At the ωB97M-V//ωB97X-D3(BJ) level, dissociative electron attachment to gas-phase La(NH2)2 producing La(NH2)⁻ and NH2 (remark: not checked against measurements) shows a thermochemical onset at 0 K of 3.43 eV.
According to DFT (LDA), polar orthorhombic (space group No. 29) HfO2 with Si on 3.12% of cation sites and uncompensated V_O on 1.56% of the O sublattice (fully relaxed Hf31SiO63 supercell, one special quasi-random structure) (remark: not checked against measurements) has an εr^S (static, mean) of 21.5, a ⟨ε∞⟩ of 5.42, an ε11^S (static, a = long axis) of 19.1, an ε22^S (static) of 23.6 and a polar-axis (c) static dielectric constant, strain-clamped of 21.9.
According to DFT (r2SCAN), H at the Σ5 (001) twist grain boundary in bcc Mo (1 solute atom per 0.99 nm²) (remark: not checked against measurements) has a segregation energy to the free surface from an interstitial site in bulk molybdenum, solute left where cleavage leaves it (negative if bound) of -1.42 eV.
According to scalar-relativistic CCSD(T), an isolated pair of neutral O and Re atoms (lowest electronic state found, relative to the separate atoms) (remark: not checked against measurements) has a two-body interaction energy at 0.6 Å separation of 477.4 eV and a two-body interaction energy at 0.7 Å separation of 261.9 eV.
According to scalar-relativistic Hartree-Fock, a single gas-phase pair of neutral Sc and Zr atoms (most stable electronic state found, E = 0 for the dissociated atoms) (remark: not checked against measurements) has a two-body interaction energy at 1.2 Å separation of 57.20 eV, a two-body interaction energy at 1.3 Å separation of 38.30 eV, a two-body interaction energy at 1.4 Å separation of 25.76 eV, a two-body interaction energy at 1.5 Å separation of 17.40 eV, a two-body interaction energy at 1.6 Å separation of 11.90 eV and a two-body interaction energy at 1.8 Å separation of 5.707 eV.
According to rev-vdW-DF2, Ir_3 supported on non-terminated Si(100) with a p(2×2) buckled-dimer structure (lowest-energy isomer located, incl. any surface reaction) (remark: the same calculation in r2SCAN+rVV10 missed its lab check; an atom lies within the surface; includes the cost of raising sunken adatoms to the surface; it reacts with the surface, and a lower structure may well be missing) has a −E_form per atom of the adsorbed cluster, relative to isolated adatoms (positive = stable) of 1.16 eV.
According to rev-vdW-DF2//r2SCAN+rVV10, the removal of one surface atom as SiH3(g) on 4H-SiC(0001), with one H on each top Si atom, after adsorbing 12.2 H per nm² (simulation cell with a 0.98 nm² cross-section parallel to the surface) (remark: not checked against measurements; a rebuilt layer, which a real surface needn't reach; an upper bound; on the hexagonally stacked one of this polytype's two terraces) has a lowest removal energy found among the sites, with any ligands supplied by the surface of 3.23 eV.
According to PBE0-D3(BJ), gaseous GeH3(NiPr2) has a permanent dipole moment of 0.75 D, an energy of the highest occupied molecular orbital of -5.97 eV, a calculated HOMO/LUMO gap, ΔEH-L of 5.73 eV, a ZPE correction to the electronic energy of 572.9 kJ mol⁻¹, an absolute entropy at 298 K (standard state) of 444 J/(mol K) and a strongest infrared absorption peak, harmonic wavenumber of 2076 cm⁻¹.
At the DFT (r2SCAN) level, interstitial Al in Al3Hf [I4/mmm] (Al-Al dumbbell on Al's site, oriented about ⟨001⟩, D022 structure) shows a defect relaxation volume (108-site supercell) of 16.6 Å^3.
At the DFT-PBEsol level, Hf0.5Zr0.5O2 (polar orthorhombic Pca2₁) doped with Sc on 6.25% of the cation sublattice and charge-balanced by vacancies on 1.56% of O sites (on a (001) polar-phase template at 0% epitaxial strain, in its own energetically favored orientation, one Hf15Zr15Sc2O63 quasirandom configuration) (remark: not checked against measurements) shows a ΔE relative to the polar Pca2_1 film of 0.0 meV per formula unit.
According to HISS, Zr substituting for La (ZrLa) in hexagonal La2O3 (overall spin moment 1 μB when the defect charge is 0, 0 μB when it is -1) (remark: such values missed their lab check) has an E_opt (vertical), electron photoionization to the conduction band from charge -1 of 1.34 eV.
At the PBE0-D3(BJ)//ωB97X-D3(BJ) level, the gas-phase reaction MoH2Cp2 + Si(NH2)3 → MoHCp2 + SiH(NH2)3 (second reactant: a molecular model of a K centre, which is a threefold Si with an unpaired electron; surface modeled: silicon nitride) (remark: not checked against measurements) shows a molar reaction enthalpy ΔrH at T = 298 K of -107.5 kJ mol⁻¹.